Calculated properties

monoclinic ordered Cs$_{0.5}$K$_{0.5}$GeH$_{3}$ (space group Pm) was studied in vdW-DF3-opt2, where its calculated lowest direct bandgap equals 2.527 eV. Within GW (G0W0 from r2SCAN), La2CdPtO6 (space group R-3) (+1.2% uniaxial strain along [1-100]) is found to have a calculated lowest direct bandgap of 3.408 eV. monoclinic C$_{6}$H$_{8}$N$_{8}$O$_{8}$ (space group C2/m) (pressurized to 3 GPa) was studied in r²SCAN, where its calculated lowest direct bandgap equals 1.297 eV. Y$_{2}$Zr$_{2}$O$_{7}$ pyrochlore (+2.4% axial strain in the [001] direction) was studied in HSEsol, where its calculated lowest direct bandgap equals 4.360 eV.